Simulation summary

| Crystal | Space group | Theory | Result |
|---|---|---|---|
| NaBF4 | I-42m, no. 121 | DFT (r2SCAN) | G 15 GPa; Young's modulus of elasticity 38 GPa |
| Ba2BiMnO6 | Fm-3m, no. 225 | r²SCAN+U | density 7.51 g/cm^3; energy above the lowest-energy combination of other phases 52 meV atom⁻¹; electronic density of states at the Fermi level N(EF) 0.09 per eV per atom |